Ca2PtPd (Fm-3m), (110)-oriented surface, 4.9 Å thick film by PBEsol => calculated band gap 0.00 eV
Ti4AlSb, (110)-cut slab, approximately 10 Å thick, indexed in the ordered unit cell, with Ta on the outermost Ti sites by r2SCAN => calculated band gap 0.00 eV
Sr3CaSe4 (Pm-3m) by HSEsol => calculated band gap 2.92 eV
Sn2SSe3 (Cm), 2D sheet, 1-layer by rVV10 => calculated band gap 0.67 eV
La4InGa2 (R-3m), (10-11)-oriented surface, 8.9 Å thick film by HSE06 => calculated band gap 0.00 eV
TiNb2C2 (C2/c), (110)-oriented surface, 4.4 Å thick film by HSE06 => calculated band gap 0.00 eV
Sc3RhGa3Si2 (P-62m), (10-10) surface, 11.3 Å film by HSE12 => calculated band gap 0.00 eV
Fe3CoPt4 (P4/mmm), (110) surface, 5.7 Å film by r2SCAN => calculated band gap 0.00 eV
YAgSnTe3 (P21/m), (010)-oriented surface, 8.5 Å thick film by r2SCAN => calculated band gap 1.23 eV
Fe2Zr3Si4 (C2/m) by HISS => calculated band gap 0.00 eV
CaCu2Si (R-3m), (10-10) surface, 7.1 Å film by HSE06 => calculated band gap 0.00 eV
Rh2NiAl (Fm-3m), (110) surface, 8.3 Å film by HSE06 => calculated band gap 0.00 eV
vacancy-ordered double perovskite Rb2SnBr6 (Fm-3m) by PBE0@PBE => calculated band gap 2.98 eV
CdAlAsS (R3m) by r2SCAN => calculated band gap 1.75 eV
Mg2ZnN2 (I4/mmm), (110)-oriented surface, 6.6 Å thick film by rev-vdW-DF2 => calculated band gap 0.92 eV
BaBiS2F (P4/nmm), (100) surface, 8.4 Å film by PBEsol => calculated band gap 0.95 eV
Pd2Au2AgCu2 (C2/m), (001) surface, 17.7 Å film by HSE06 => calculated band gap 0.00 eV
RhPt3 (R-3m), (11-20)-oriented surface, 8.2 Å thick film by HSE12s => calculated band gap 0.00 eV
NbWAl6 (C2/m), (010) surface, 3.9 Å film by PBEsol => calculated band gap 0.00 eV
PtAu2 (P-3m1), (11-20)-oriented surface, 5.7 Å thick film by HSE06 => calculated band gap 0.00 eV
Co5NiGa6, (010)-cut slab, approximately 12 Å thick, {110} in cubic notation, with ruthenium replacing the outermost cobalt by HSE06 => calculated band gap 0.00 eV
La4Cu4S7O (R3m) by PBEsol0 => calculated band gap 3.25 eV
BaSr2Sc2O6 (I4/mmm), (101)-oriented surface, 12.0 Å thick film by PBEsol => calculated band gap 2.61 eV
SrS2O6 (R3) by HSE06+D3 => calculated band gap 7.05 eV